Computed values

bare C54-TiSi2(001), surface Ti atom (bonded to 5 Si, and to Cl of the adsorbate; 0.1 Å above the adsorbate-free surface's top heavy atom) beside reacted HCl (split into Cl (on Ti) and H (on Si and Ti)), coverage 0.64 per nm² by PBEsol ΔSCF on r2SCAN+rVV10 geometries (remark: its lab check passed, but had no case like this; the thin slab distorts; the surface is metastable, as it has a lower form; includes a rearrangement of the slab; its calibration, in a metal, may not carry over; other products may be lower) → EB(Ti 2p3/2) (EF = 0, calibrated to one experimental line) 454.16 eV
bare (101) surface of anatase TiO2, surface Ti atom (bonded to 5 O, and to O of the adsorbate; 0.7 Å below the adsorbate-free surface's top heavy atom) beside the adsorbed product of the step MoO2Cl2 → MoO2Cl* + Cl*, adsorbed at a surface density of 0.86 × 10¹⁴ per cm² by PBEsol ΔSCF on r2SCAN+rVV10 geometries (remark: its lab check passed, but had no case like this; its calibration, in a metal, may not carry over; the product may have lower forms; less sure for a transition metal in a compound) → Ti 2p3/2 binding energy (referenced to the vacuum level of the adsorbate-free surface, calibrated to one measured line) 462.95 eV
monoclinic HfO2(001) between TiN(111) electrodes, Ti atom (bonded to 3 N at 2.02 to 2.08 Å, 1 O at 2.18 Å and 1 Hf at 2.87 Å; in the electrode's outer plane) in a stack by r2SCAN ΔSCF (remark: atoms' shifts narrowly missed their lab check; one small model of the interface) → EB(Ti 2p3/2) relative to EF, calibrated to one measured peak 454.39 eV, Ti 2p core-level shift (CLS) with respect to the mean line inside the electrode -0.81 eV
Ir(111) (clean surface), Ti atom (bonded to 4 Cl, and to 2 Ir of the surface) of intact adsorbed TiCl4, adsorbed at a surface density of 0.98 × 10¹⁴ per cm² by PBEsol ΔSCF on r2SCAN+rVV10 geometries (remark: its lab check passed, but had no case like this; its calibration, in a metal, may not carry over; less sure for a transition metal in a compound) → EB(Ti 2p3/2) (EF = 0, calibrated to one experimental line) 455.14 eV
gaseous tetraisopropoxotitanium (Ti(OiPr)4), Ti atom (bonded to 4 O), isolated molecule by PBEsol ΔSCF on r2SCAN+rVV10 geometries (remark: its calibration, in a metal, may not carry over; less sure for a transition metal in a compound) → Ti 2p3/2 XPS binding energy on the vacuum scale with single-line experimental calibration 461.98 eV
bare TiN(100), surface Ti atom (bonded to 5 N, and to S of the adsorbate; 0.1 Å below the adsorbate-free surface's top heavy atom) beside intact adsorbed EtSH, coverage 0.86 per nm² by r2SCAN ΔSCF on r2SCAN+rVV10 geometries (remark: its lab check passed, but had no case like this; its calibration, in a metal, may not carry over) → EB(Ti 2p3/2) (EF = 0, calibrated to one experimental line) 454.81 eV
amorphous ZrO2 film with TiN(001) top and bottom electrodes and 5.2 × 10¹⁴ cm⁻² of extra oxygen, Ti atom (bonded to 6 N at 2.07 to 2.16 Å; 4.3 Å into the electrode from the electrode's outer plane) in a stack by r2SCAN ΔSCF (remark: atoms' shifts narrowly missed their lab check; one small model of the interface) → EB(Ti 2p3/2) relative to EF, calibrated to one measured peak 455.08 eV, Ti 2p core-level shift (CLS) with respect to the mean line inside the electrode -0.01 eV
(001)-oriented monoclinic HfO2 between (001)-oriented Ti3AlC electrodes, mean line of the regular Ti atoms inside the electrode in a stack by r2SCAN ΔSCF (remark: one small model of the interface) → EB(Ti 2p3/2) relative to EF, calibrated to one measured peak 454.18 eV
amorphous HfO2 and amorphous SiO2 between TiN(001) electrodes with 1.7 more O per nm², added Ti atom (bonded to 5 O at 1.92 to 2.14 Å and 1 N at 2.00 Å; 2.1 Å into the amorphous HfO2 from the electrode's outer plane) at Ti on Hf's site (2.1 Å into the amorphous HfO2 from the electrode's outer plane) in a stack by r2SCAN ΔSCF (remark: atoms' shifts narrowly missed their lab check; one small model of the interface; includes a wider rearrangement of the stack; a final state screened by an electron from the metal, up to 1 eV under the poorly screened one) → EB(Ti 2p3/2) relative to EF, calibrated to one measured peak 455.98 eV, Ti 2p XPS chemical shift from the mean line of the electrode interior in the defect-free stack 0.86 eV
pristine RuAl(110), Ti atom (bonded to 4 I, and to 2 Ru and 2 Al of the surface) of intact adsorbed TiI4, adsorbed at a surface density of 1.00 × 10¹⁴ per cm² by RPBE ΔSCF on r2SCAN+rVV10 geometries (remark: its lab check passed, but had no case like this; partly dissociated, with a bond stretched by over 18%; its calibration, in a metal, may not carry over; at best metastable, as a reacted form is lower; less sure for a transition metal in a compound) → EB(Ti 2p3/2) (EF = 0, calibrated to one experimental line) 454.35 eV
(2×2)-O_hcp/Ru(0001) at θ_O = 0.25, Ti atom (bonded to 4 I, and to O and 2 Ru of the surface) of intact adsorbed TiI4, adsorbed at a surface density of 0.99 × 10¹⁴ per cm² by r2SCAN ΔSCF on r2SCAN+rVV10 geometries (remark: its lab check passed, but had no case like this; partly dissociated, with a bond stretched by over 18%; its calibration, in a metal, may not carry over; at best metastable, as a reacted form is lower; a bond of the surface opens; less sure for a transition metal in a compound) → EB(Ti 2p3/2) (EF = 0, calibrated to one experimental line) 454.94 eV
W(110) (clean surface), Ti atom (in C8H23N4Ti; bonded to H and 4 N) of reacted Ti(NMe2)4 (split into C8H23N4Ti (on W) and H (on W)), adsorbed at a surface density of 0.88 × 10¹⁴ per cm² by r2SCAN ΔSCF on r2SCAN+rVV10 geometries (remark: its lab check passed, but had no case like this; its calibration, in a metal, may not carry over; other products may be lower; less sure for a transition metal in a compound) → EB(Ti 2p3/2) (EF = 0, calibrated to one experimental line) 454.89 eV